1. Cu3Au-type PtNi3, (111) facet, thickness t = 4.2 Å: r2SCAN meta-GGA magnetic moment per atom 0.8 Bohr magnetons per atom
2. CdSnO3 (R3c, #161): mTASK electron band mass 0.21 m_e
3. In3BP4 (Pmm2, #25): PET-OMAD-S (machine-learned potential) V/N 21 A^3/atom
4. LiCaBi (Pnma, #62), (100) facet, thickness t = 7.7 Å: rMS-RPBEl conduction band minimum below the vacuum level 2.7 eV
5. ScRh4Ga3 (R-3m, #166), (10-10) facet, thickness t = 6.2 Å: GGA-PBEsol E_surf 2.0 J m⁻²
6. Mn2Hf3S8 (C2/m): r2SCAN meta-GGA calculated band gap 0.7 eV
7. Mg4Te3Se (Pm-3m): DFT-LDA median of the energy distribution of optical transitions 4.347 eV
8. Al (I4/mmm, #139), substitutional vanadium impurity, 1 of 36 replaced: r2SCAN-L (remark: doubtful: it includes the strain energy of another functional's geometry) substitution energy -0.6 eV
9. CaLaPTe (R3m, #160), (11-20) facet, thickness t = 6.5 Å: HSE12 ionization potential (IP) 4.1 eV
10. Sc4Rh2PdZn (R-3m, #166), neutral Rh_Pd center, 32-atom host supercell: r2SCAN meta-GGA density of states within about 0.4 eV of the Fermi energy 0.534 states/eV per atom
11. Fe2Pt2Ni5, film, in (100) orientation,, roughly 12 angstroms thick, using the ordered phase's crystallographic axes, outermost nickel atoms replaced by manganese: HISS calculated band gap 0.0 eV
12. Ni3Ge (Pmmn, #59), (100) facet, thickness t = 8.1 Å: GGA-PBEsol E_surf 1.8 J m⁻²
13. WMo3Cu2Al10 (Cmmm, #65): HSE06 hybrid DFT density of states within about 0.4 eV of the Fermi energy 0.077 states/eV per atom
14. K2AgCoH6 (P-3m1), (11-20) surface, 11.2 Å film: HSE06 hybrid DFT calculated band gap 3.2 eV
15. K6InTe4Cl (P63mc, #186), I_Te center (4-fold site), 1 of 8 replaced: DD-PBE0 calculated max. energy gap near EF 1.714 eV, calculated HOMO-LUMO gap 1.394 eV, total spin magnetic moment of the cell 1 μB, largest atomic spin magnetic moment 0.245 μB
16. Mn2SnS6 (C2/m), sheet, 2 layers: rVV10 magnetic moment per atom 0.7 Bohr magnetons per atom